Calculated properties

rhombohedral Al2In2P3Sb (R3m)
functional: MS-B86bl
remark: doubtful: it includes the strain energy of another functional's geometry
formation energy: -0.28 eV/atom